| Compound | Method | Nearest-neighbour W–W spacing (minimum) [Å] |
|---|---|---|
| Σ9 (110)/(-7-78)[1-10] asymmetric tilt grain boundary in bcc W | r2SCAN | 2.50 |